DFT results

* one Sr atom on free-standing monolayer 1H-MoSe2 with one Se vacancy in the upper face, where it lands from below: r2SCAN+rVV10 net Bader charge of Sr 1.53 e, Hirshfeld atomic spin moment, Sr 0.00 Bohr magnetons, total spin moment M_tot 2 Bohr magnetons, shortest strontium–selenium distance 2.87 Å, shortest strontium–molybdenum distance 3.62 Å